rVV10 predicts that a 2D form of W₂Mo₃Se₁₀ (space group No. 8) (2 layers thick) has a hole mass (harmonic mean over directions) of 1.252 m_e. hybrid DFT (HSE06) predicts that Ba₃SrSeTe₃ (space group No. 38) has a hole mass (harmonic mean over directions) of 0.408 m_e and an energy of mixing from Ba4SeTe3 and Sr4SeTe3 in the Cmmm structure of 12.68 meV/atom. vdW-DF3-opt1 predicts that CsBaIrH6 (space group F-43m) (remark: doubtful) has a hole mass (harmonic mean over directions) of 7.477 m_e. DFT (LDA) gives Pb3SnO6 (space group R-3) a hole mass (harmonic mean over directions) of 1.200 m_e. DFT (r2SCAN) gives Hf₃ZrNi₄Ga₂BiSb (space group No. 5) a hole mass (harmonic mean over directions) of 0.544 m_e and an energy of mixing from Hf3ZrNi4Ga2Sb2 and Hf3ZrNi4Ga2Bi2 in the C2 structure of 2.002 meV/atom. r2SCAN+rVV10 gives GeAs₂Te₄ (space group No. 166) (remark: doubtful: the gap is so narrow that the bands may be inverted) a hole mass (harmonic mean over directions) of 0.156 m_e. MS1 predicts that Ca2ScBiO6 (space group P21/c) has a hole mass (harmonic mean over directions) of 1.838 m_e. DFT (PBEsol) gives Na₄H₈InBO₈Cl₂ (space group No. 115) (remark: doubtful) a hole mass (harmonic mean over directions) of 6.402 m_e. PBEsol+D3 predicts that a 2D form of LaH₂I (space group No. 164) (1-layer slab) has a hole mass (harmonic mean over directions) of 1.155 m_e. r2SCAN+D3(BJ) predicts that Hf₃ZrSe₈ (space group No. 166) has a hole mass (harmonic mean over directions) of 0.278 m_e, a shear modulus (Hill average) of 18.26 GPa, a Young's modulus (Hill average) of 46.43 GPa, an elastic constant C11 of 122.7 GPa, an elastic constant C12 of 24.86 GPa and an elastic constant C13 of 8.80 GPa. DFT (r2SCAN) predicts that ZrTi₃Ni₄Ge₄ (space group No. 215) has a hole mass (harmonic mean over directions) of 0.737 m_e, a shear modulus (Hill average) of 91.81 GPa, a Young's modulus (Hill average) of 230.3 GPa, an energy of mixing from TiNiGe and ZrNiGe in the F-43m structure of 17.02 meV/atom, a Poisson's ratio (Hill average) of 0.254 and a longitudinal speed of sound in a polycrystal of 6.365 km/s. DFT (PBEsol) gives Rb₂Pt₄Se₃S₃ (space group No. 1) (remark: doubtful) a hole mass (harmonic mean over directions) of 1.114 m_e. r2SCAN+rVV10 predicts that ZnCdMnNbO₆ (space group No. 1) has a hole mass (harmonic mean over directions) of 1.250 m_e and a largest spin moment on one atom of 3.379 μB. rVV10 gives a 2D form of Sb₂SSeI₂ (space group No. 6) (3 layers thick) a hole mass (harmonic mean over directions) of 1.222 m_e. DFT (PBEsol) predicts that CdMgZn3O5 (space group P1) has a hole mass (harmonic mean over directions) of 0.538 m_e, a median energy of the optical transitions of 5.844 eV and an energy of mixing from CdZn4O5 and CdMg4O5 in the I-4 structure of -3.942 meV/atom. revTPSS predicts that a 2D form of BSe (boron monoselenide) (space group No. 42) (1-layer slab) has a hole mass (harmonic mean over directions) of 0.216 m_e. HISS predicts that CaGaBSnO₆ (space group No. 146) has a hole mass (harmonic mean over directions) of 1.305 m_e, a shear modulus (Hill average) of 55.14 GPa, a Young's modulus (Hill average) of 142.5 GPa, a highest zone-centre vibration of the computed cell of 1171 cm⁻¹, a Poisson's ratio (Hill average) of 0.292 and a longitudinal speed of sound in a polycrystal of 6.331 km/s. r2SCAN+D3(BJ) gives W₄S₆TeSe (space group No. 6) a hole mass (harmonic mean over directions) of 0.753 m_e, a shear modulus (Hill average) of 39.92 GPa, a Young's modulus (Hill average) of 97.41 GPa, an energy of mixing from W2S3Te and W2S3Se in the R3m structure of -3.247 meV/atom and a Poisson's ratio (Hill average) of 0.220. HISS gives Rb₂K₂OBr₂ (space group No. 139) (remark: doubtful) a hole mass (harmonic mean over directions) of 1.726 m_e. DFT (LDA) predicts that Y₂TeSe₂ (space group No. 12) (remark: doubtful: the gap is so narrow that the bands may be inverted) has a hole mass (harmonic mean over directions) of 0.291 m_e. DFT (r2SCAN) predicts that SnGeTe₂S₂ (space group No. 5) has a hole mass (harmonic mean over directions) of 0.984 m_e and an energy of mixing from SnGeS4 and SnGeTe4 in the I-4 structure of 17.66 meV/atom. DFT (PBEsol) predicts that Cs₂SnCl₂I₂ (space group No. 139) has a hole mass (harmonic mean over directions) of 0.222 m_e, a shear modulus (Hill average) of 6.18 GPa, a Young's modulus (Hill average) of 16.40 GPa, an elastic constant C11 of 39.60 GPa and an elastic constant C12 of 9.34 GPa. DFT (PBEsol) predicts that SnAt₂ (space group No. 186) has a hole mass (harmonic mean over directions) of 0.453 m_e. DFT (PBEsol) gives SnGeSiO6 (space group P312) (remark: doubtful) a hole mass (harmonic mean over directions) of 2.981 m_e.